DFT results

Task: estimate the PBE result for wurtzite ZnSe.
Answer: C$_{33}$ 110.3 GPa, C$_{44}$ 22.32 GPa, polycrystalline Poisson's ratio ν (Hill average) 0.297, aggregate compressional wave velocity V$_{P}$ 4.269 km/s, transverse acoustic velocity v$_{T}$ in polycrystalline form 2.292 km/s and Debye temperature Θ$_{D}$ from the average sound velocity 264.8 K
In the lab, ZnSe (F-43m) shows a Poisson's ratio of 0.29, a longitudinal speed of sound of 4.37 km/s, a transverse speed of sound of 2.46 km/s and a Debye temperature of 271 K (calorimetric, extrapolated to 0 K).

Task: estimate the PBE result for Rb$_{3}$K$_{3}$Au$_{2}$O$_{2}$ [P$\bar{4}$m2].
Answer: cell parameter a 5.480 Å, c lattice constant 10.93 Å, mass per unit volume 4.044 g/cm^3 and mean nearest-neighbour distance 2.940 Å

Task: estimate the TPSS result for C49 TiSi2 [Cmcm] (-0.75% biaxial strain in the (001) plane) (remark: doubtful: the average over energy may be far from the value at the Fermi level itself, and can even change the other way).
Answer: near-Fermi-level density of states (DOS, window half-width ≈ 0.2 eV) 0.257 states/eV per atom

Task: estimate the PBE+D3(BJ) result for HfZrS$_{2}$Se$_{2}$ [P$\bar{3}$m1] (uniaxial strain ε = +1% along [1$\bar{1}$00]).
Answer: cell parameter a 3.701 Å, c lattice constant 11.77 Å, mass per unit volume 5.886 g/cm^3, mean nearest-neighbour distance 2.612 Å, min. Se–1NN distance 2.658 Å and longest Se–neighbour distance in the first coordination sphere 2.666 Å